Simulation summary

O migration along the hcp Ru (202̄1)[12̄10] symmetric tilt GB | r2SCAN meta-GGA (remark: this method missed its lab check) | segregation energy from its most stable site in bulk Ru (negative if bound) -1.19 eV